Simulation summary

With transition-state theory on optB88-vdW//r2SCAN+rVV10, we obtain for the reaction Ru(EtCp)2 → C14H17Ru* + H* (by C-H scission; Ru(EtCp)2 = bis(ethylcyclopentadienyl)ruthenium) at a full inhibitor layer of octylphosphonic acid (bound by OctPO3H2 → PC8H18O3* + ½ H2; 5.7 per nm²) on clean (0001) surface of ruthenium (10 Pa gas pressure, 1.57 nm² cell) (remark: not checked against measurements; a structure isn't fully relaxed; a surface atom is drawn up, over an unknown barrier; from a constrained structure, not a true saddle; with estimated vibrations) a log10 of the first-order rate constant for reaction of the adsorbed species, in s⁻¹, at 250 °C of -102.7.

Calculations on tetrakis(dimethylamido)hafnium adsorbed on a full inhibitor layer of (dimethylamino)trimethylsilane (bound by SiMe3(NMe2) → SiC3H9* + C2H6N*; 0.8 per nm²) on bare amorphous HfO2 (1.19 nm² cell, gas at 10 Pa) with transition-state theory on ωB97M-V//r2SCAN+rVV10 (remark: not checked against measurements; one patch of a glass that a learned potential made; with estimated vibrations) yield a log10 of the equilibrium fractional coverage of the molecular (non-dissociated) precursor state at 250 °C, ignoring its reactions of -0.2.

Calculations on the reaction [C4H7O2]* + HfCp(NMe2)3 → NMe2* + [C4H7O2]Hf(C5H5)(NMe2)2* (HfCp(NMe2)3 = (cyclopentadienyl)tris(dimethylamido)hafnium) at a full inhibitor layer of butanoic acid (bound by nPrCOOH → C4H7O2* + ½ H2; 6.1 per nm²) on bare Cu(111) (1.48 nm² cell, gas at 10 Pa) with transition-state theory on rev-vdW-DF2//r2SCAN+rVV10 (remark: not checked against measurements; a surface atom is drawn up, over an unknown barrier; from a constrained structure, not a true saddle; with estimated vibrations) yield a log10 of the first-order rate constant for reaction of the adsorbed species, in s⁻¹, at 250 °C of -43.7.

Calculations on the reaction Hf(OtBu)4 → Hf(OtBu)3* + OtBu* (Hf(OtBu)4 = tetrakis(tert-butoxo)hafnium) on clean TiN(100) surface (1.78 nm² surface unit cell) with RPBE//r2SCAN+rVV10 (remark: r2SCAN+rVV10 missed its lab check on barriers; crowded by its periodic images) yield an ETS − EIS, with the adsorbed state as initial state (IS) of 1.18 eV and a transition-state energy referenced to the reactants at infinite separation of 2.93 eV.

Calculations on the reaction W-[C4H11Si]* + MoCl5 → W-MoCl4* + [C4H11Si]Cl at a full inhibitor layer of butylsilane (bound by SiH3(nBu) → SiC4H11* + ½ H2; 4.7 per nm²) on bare W(110) (1.48 nm² cell, gas at 10 Pa) with transition-state theory on r2SCAN+rVV10 (remark: not checked against measurements; from a constrained structure, not a true saddle; the adsorbed precursor is ionized, so this holds only at about one per cell; the top is only an upper limit; the top may be a constrained point on the way into the layer; with estimated vibrations) yield an Arrhenius activation energy at 400 °C, relative to the adsorbed state of 0.61 eV, a log10 of the prefactor of the reaction from the adsorbed state in s⁻¹ at 400 °C of 11.8 and a log10 of the first-order rate constant for reaction of the adsorbed species, in s⁻¹, at 400 °C of 7.2.

Calculations on the reaction Cl* + RuO4 → RuO4Cl* (bound by one of its O in the place of that Cl) on α-cristobalite SiO2(101) with 4.9 Cl per nm² (1.63 nm² cell, gas at 10 Pa) with transition-state theory on rev-vdW-DF2//r2SCAN+rVV10 (remark: this method missed its lab check on sticking probabilities) yield an Arrhenius activation energy at 250 °C, relative to the adsorbed state of 1.29 eV, a log10 of the first-order rate constant for reaction of the adsorbed species, in s⁻¹, at 250 °C of -1.1, a log10 kr (reverse reaction, kr in s⁻¹) at 250 °C of 5.6 and a log10 of the forward turnover frequency in s⁻¹ at 250 °C, neglecting the reverse reaction of -10.4.

Calculations on methoxo(methyl)bis(methylcyclopentadienyl)hafnium adsorbed on a-Al2O3 with 7.2 F/nm² (2.22 nm² surface unit cell) with optB88-vdW//r2SCAN+rVV10 (remark: not checked against measurements; one patch of a glass that a learned potential made; the slab has a lower form) yield a non-dissociative adsorption energy (negative if bound) of -2.35 eV.